DFT results

LAK with a full core hole on r²SCAN geometries gives an O atom (neighbours Zn at 2.05 Å (which has 4 O), Zn at 2.05 Å (4 O), In at 2.10 Å (5 O), In at 2.21 Å (5 O)) in low-density a-InGaZnO4 (ρ = 4.75 g/cm³) (pristine, quenched model 4, 1 eV broadening, energies calibrated against the measured ZnO peak) (remark: such values missed their lab check; a learned potential made the glass) an O K-edge onset energy (σ = 0.25 Mb) of 531.62 eV, an intensity-weighted mean energy of the O K-edge absorption (528–548 eV) of 538.39 eV, a location of the 1st of 4 maxima in the O K-edge absorption cross-section of 534.1 eV, an absorption peak position E_peak at the O K edge (peak 2 of 4) of 536.0 eV, an O K-edge absorption peak energy (3rd of 4 peaks) of 538.2 eV and a position of the 4th of 4 absorption peaks at the O K edge of 545.6 eV.